First-principles data

According to r²SCAN, CdPo (P6<sub>3</sub>mc, No. 186) has an E<sub>form</sub> of -0.4 eV atom⁻¹. At the r2SCAN+rVV10 level, PbGeTe<sub>2</sub> (Fd-3m, No. 227) shows a cell volume per atom of 30 Å³ per atom. According to GGA-PBEsol, CuAl (P2<sub>1</sub>3, No. 198) has an E<sub>form</sub> of -0.2 eV atom⁻¹. Experiment gives CuAl (C2/m) a formation enthalpy of -9.8 kcal/mol (298 K). At the r²SCAN level, Fe<sub>4</sub>Ni<sub>3</sub>PtSi<sub>16</sub> (P4/mmm, No. 123) shows a D<sub>calc</sub> of 5.52 g/cc, a cohesive energy per atom of 5.00 eV atom⁻¹ and an electronic density of states at the Fermi level N(E<sub>F</sub>) of 0.326 per eV per atom. According to r2SCAN+U, VAs<sub>2</sub>O<sub>6</sub> (P2<sub>1</sub>, No. 4) has a largest atomic magnetic moment of 1.49 μB, a saturation magnetic polarisation J<sub>s</sub> of 0.00 T and an energy of the lowest non-ferromagnetic order relative to the ferromagnetic state of -22 meV per magnetic atom. At the r2SCAN+U level, Cu<sub>3</sub>MgSi<sub>4</sub>O<sub>12</sub> (P2/m, No. 10) (remark: the magnetic order is undecided) shows a largest atomic magnetic moment of 0.74 μB, a saturation magnetic polarisation J<sub>s</sub> of 0.00 T and an energy of the lowest non-ferromagnetic order relative to the ferromagnetic state of -1 meV per magnetic atom. At the r²SCAN level, Si<sub>2</sub>BAs (Pna2<sub>1</sub>, No. 33) shows a net spin moment of 0.0 μ_B/atom. According to r2SCAN+U, Ni<sub>7</sub>O<sub>8</sub> (C2/m, No. 12) has a net spin moment of 0.0 μ_B/atom. According to r2SCAN+rVV10, BiCuTiO4 (Aem2) has a net spin moment of 0.0 μ_B/atom. At the HSE level, Zr<sub>3</sub>O<sub>5</sub>Se (Pmmn, No. 59) shows a calculated electronic band gap of 2.6 eV. According to r2SCAN+rVV10, PbZr3O2 (Pc) has a net spin moment of 0.0 μ_B/atom. At the r²SCAN level, VAl<sub>3</sub>C<sub>3</sub> (P6<sub>3</sub>/mmc, No. 194) shows a largest atomic magnetic moment of 1.45 μB, a saturation magnetic polarisation J<sub>s</sub> of 0.00 T, an abs((N_↑ − N_↓)/(N_↑ + N_↓)) at E<sub>F</sub> of 0.00 % and an energy of the lowest non-ferromagnetic order relative to the ferromagnetic state of -139 meV per magnetic atom. At the r²SCAN level, ScNi<sub>4</sub>Si<sub>3</sub> (Cmcm, No. 63) shows a D<sub>calc</sub> of 6.06 g/cc, an energy relative to the most stable decomposition products of 29 meV/atom, a cohesive energy per atom of 5.27 eV atom⁻¹ and an electronic density of states at the Fermi level N(E<sub>F</sub>) of 0.48 per eV per atom. According to r²SCAN, CoRu<sub>3</sub>As<sub>8</sub> (P2/m, No. 10) has a D<sub>calc</sub> of 8.02 g/cc, an energy relative to the most stable decomposition products of 18 meV/atom and a cohesive energy per atom of 4.27 eV atom⁻¹. According to r2SCAN+U+rVV10, PbMnZrO<sub>5</sub> (R-3, No. 148) (remark: the magnetic order is undecided) has a net spin moment of 0.4 μ_B/atom. According to r²SCAN, Ba<sub>3</sub>Fe<sub>2</sub>Sc<sub>2</sub>P<sub>2</sub>O<sub>5</sub> (I4/mmm, No. 139) has a net spin moment of 0.0 μ_B/atom. At the r²SCAN level, Fe8Be8AlSi7 (I4mm) shows a G-modulus of 144 GPa and a Young's modulus of 352 GPa. According to r²SCAN, the (10-17) surface plane of Nb<sub>2</sub>VMn<sub>3</sub> (R-3m, No. 166) has a surface energy σ of 2.7 J m-2. At the r²SCAN level, the (010) surface plane of CaC<sub>2</sub> (P2/m, No. 10) shows a surface energy σ of 0.6 J m-2. According to r2SCAN+rVV10, TlNdTe<sub>2</sub> (R-3m, No. 166) has a D<sub>calc</sub> of 6.99 g/cc and an energy relative to the most stable decomposition products of -29 meV/atom. As measured, it has a density of 6.9 g/cm³ (α-NaFeO2 type, X-ray density). According to spin-polarised G0W0 from HSE06, NiSnO<sub>3</sub> (R-3, No. 148) (start: HSE06) has an energy of the lowest unoccupied d state relative to the CBM (G0W0 on HSE06) of 2.30 eV. At the r²SCAN level, Th<sub>2</sub>MnAl<sub>3</sub> (P6<sub>3</sub>/mmc, No. 194) shows a D<sub>calc</sub> of 7.81 g/cc, an energy relative to the most stable decomposition products of 7 meV/atom, a cohesive energy per atom of 4.71 eV atom⁻¹ and an electronic density of states at the Fermi level N(E<sub>F</sub>) of 0.66 per eV per atom. At the r²SCAN level, KTlBiF<sub>6</sub> (Pmmm, No. 47) shows a cell volume per atom of 16 Å³ per atom. At the r²SCAN level, Y3InN4 (P3m1) shows a D<sub>calc</sub> of 6.09 g/cc, an energy relative to the most stable decomposition products of 27 meV/atom, a cohesive energy per atom of 5.71 eV atom⁻¹ and an electronic density of states at the Fermi level N(E<sub>F</sub>) of 0.08 per eV per atom. According to r²SCAN, Zn<sub>2</sub>Ga<sub>3</sub>Ge<sub>5</sub> (P-3m1, No. 164) has a D<sub>calc</sub> of 5.73 g/cc, an energy relative to the most stable decomposition products of 51 meV/atom, a cohesive energy per atom of 3.03 eV atom⁻¹ and an electronic density of states at the Fermi level N(E<sub>F</sub>) of 0.16 per eV per atom. According to the learned potential PET-MAD, at its own relaxed structure and not DFT's, AuAl (Pnma) has an equilibrium volume predicted by a machine-learned interatomic potential of 17.34 Å³ per atom, an E<sub>f</sub> (MLIP energies, MLIP-relaxed geometries) of -0.400 eV atom⁻¹ and a ΔE<sub>MLIP</sub> vs. competing phases (all phases MLIP-relaxed) of 1 meV/atom. Measurements on AuAl (phase not stated) find a formation enthalpy of -77.4 kJ/mol, or -0.401 eV/atom (assumed ordered). According to r²SCAN, ScV<sub>2</sub>Pd<sub>4</sub>Sb<sub>4</sub> (I-42m, No. 121) has a largest atomic magnetic moment of 1.97 μB, a saturation magnetic polarisation J<sub>s</sub> of 0.00 T, an abs((N_↑ − N_↓)/(N_↑ + N_↓)) at E<sub>F</sub> of 0.00 % and an energy of the lowest non-ferromagnetic order relative to the ferromagnetic state of -113 meV per magnetic atom. According to HSE, SrCoN (Cmcm, No. 63) has a net spin moment of 0.0 μ_B/atom. At the r²SCAN level, Nb<sub>3</sub>Fe<sub>3</sub>B (Fd-3m, No. 227) shows a cell volume per atom of 14 Å³ per atom. According to r²SCAN, cotunnite-type ZrO<sub>2</sub> has a G-modulus of 99 GPa and a Young's modulus of 261 GPa. Experimentally, ZrO2 (phase not stated) has a shear modulus of 95 GPa (ceramic, 298 K, dense, CaO-stabilised) and a Young's modulus of 210 GPa (ceramic). According to r²SCAN, Sr<sub>8</sub>ScHfV<sub>6</sub>O<sub>24</sub> (Pm-3m, No. 221) has an E<sub>form</sub> of -3.1 eV atom⁻¹. At the r2SCAN+rVV10 level, ScVWO7 (R-3m) shows a net spin moment of 0.0 μ_B/atom.